Computed values

Ti4GeB2P (P-6m2)
functional: r2SCAN
atomic volume: 14 Å3/atom

GaAlBeTe4 (I-4), 1/1 superlattice
functional: PBEsol
atomic volume: 28 Å3/atom

WC-type MoC
functional: PBEsol
atomic volume: 10 Å3/atom

InAlGa2PAs3 (Pm), 3/3 superlattice
functional: MACE-MPA-0 (machine-learned potential)
atomic volume: 24 Å3/atom

ZnPbSbF (P4/nmm)
functional: vdW-DF-C09
atomic volume: 21 Å3/atom

YLuAg2Te4 (P-3m1), 1 + 1 superlattice
functional: PBEsol
atomic volume: 27 Å3/atom

TaNbCrMoC2 (P3m1), 2 + 2 superlattice
functional: PET-OMat-S (machine-learned potential)
atomic volume: 13 Å3/atom

ordered Ta0.5Nb0.5S2 (P-3m1), 1/1 superlattice
functional: rVV10
atomic volume: 20 Å3/atom